Simulation summary

- YRh2IrC [P4/mmm]: DFT (r2SCAN) (remark: metallic, and in good metals electrons carry most of the heat) Pugh's ductility index (B/G) 2.74, longitudinal speed of sound 5.38 km s⁻¹, transverse elastic wave velocity vt 2.67 km s⁻¹, mean sound velocity vm 2.99 km s⁻¹, Debye temperature 366 K, κph,min 1.0 W/(m K)